At the BEEF-vdW level, the Au4 Mg1 Y1 Zn2 (11$\bar{2}$0) surface (space group R$\bar{3}$m, No. 166) (11.2 Å thick layer) (remark: doubtful: it includes the strain energy of another functional's geometry) shows a surface formation energy of 0.91 J/m².
According to SCAN+rVV10, the Al5 Co1 Ni4 (100) surface (space group C2/m, No. 12) (11.7 Å thick layer) (remark: doubtful: it includes the strain energy of another functional's geometry) has a surface formation energy of 2.44 J/m².
According to DFT (LDA), the (11-20) surface of CsYMnBr6 (space group P312) (14.0 Å film) (remark: doubtful: it includes the strain energy of another functional's geometry) has a surface formation energy of 0.25 J/m².
According to DFT (PBEsol), the Rh5 Ru1 Y6 (010) surface (space group Cmmm, No. 65) (7.2 Å thick layer) has a surface formation energy of 1.50 J/m².
At the DFT (PBEsol) level, the Bi2 P1 Y3 (10$\bar{1}$0) surface (space group P$\bar{3}$m1, No. 164) (7.3 Å thick layer) shows a surface formation energy of 1.28 J/m².
At the PET-OMat-S (machine-learned potential) level, the C2 N2 Nb1 Ta3 (11$\bar{2}$0) surface (space group P$\bar{6}$m2, No. 187) (6.0 Å thick layer) shows a surface formation energy of 2.50 J/m².
According to DFT (r2SCAN), the (010) surface of Sr3Al2Sn4 (space group C2/m) (6.8 Å film) has a surface formation energy of 0.72 J/m².
According to HISS, the Ag8 Sn3 (100) surface (space group C2/m, No. 12) (9.1 Å thick layer) (remark: doubtful: it includes the strain energy of another functional's geometry) has a surface formation energy of 0.80 J/m².
According to DFT (r2SCAN), the Nb1 Pd1 Ti2 (110) surface (space group P4/mmm, No. 123) (6.7 Å thick layer) has a surface formation energy of 2.13 J/m².
At the MEAM (force field) level, the Ni1 Pt5 (10$\bar{1}$0) surface (space group P$\bar{6}$2m, No. 189) (4.1 Å thick layer) shows a surface formation energy of 2.17 J/m².
At the PET-OMat-S (machine-learned potential) level, the Al2 Mg1 Pt4 Y1 (11$\bar{2}$0) surface (space group R$\bar{3}$m, No. 166) (4.3 Å thick layer) shows a surface formation energy of 1.25 J/m².
According to DFT (r2SCAN), the Co1 Sc1 Si2 Ti1 (010) surface (space group C2/m, No. 12) (5.8 Å thick layer) has a surface formation energy of 2.33 J/m².